Simulation summary

compound & symmetry & system & method & remark & result \\
\hline
Hf2MoC3 & P-3m1 & - & DFT-PBEsol & - & second-order elastic constant C33 529.0 GPa; second-order elastic constant C44 228.8 GPa; isotropically averaged Drude plasma energy 3.095 eV; free-carrier plasma energy in the ab plane 3.051 eV; ħω_p,c 3.179 eV; direction-averaged ρλ 23.48 10⁻¹⁶ Ω m² \\
CuCrO2 & Cmcm & at 1.5 GPa & DD-r2SCANH & - & net magnetic moment μ 0.0 μB/atom \\
Sr3Mg2As4 & C2/m & - & rev-vdW-DF2 & - & formation enthalpy -1.0 eV atom⁻¹ \\
BaMgBiBr & R-3m & - & PET-OMAD-S (machine-learned potential) & - & formation enthalpy -1.3 eV atom⁻¹ \\
In4Ga2P3Sb3 & Pmm2 & - & optB88-vdW & - & calculated energy band gap 0.0 eV \\
Cd6SeSTe4 & C2 & - & DFT-PBEsol & doubtful: it relaxed to a cell whose proportions differ from the given one's by over 8% & near-Fermi-level density of states (DOS, window half-width ≈ 0.4 eV) 0.070 states/eV per atom \\
K2SrCdNiS4 & Cm & - & MACE-MPA-0 (machine-learned potential) & - & volume 27 Å³ per atom \\
Ga5NAs4 & I-4m2 & - & DFT-r2SCAN & without LO-TO splitting & highest-frequency Γ mode without LO–TO splitting 431 cm^-1 \\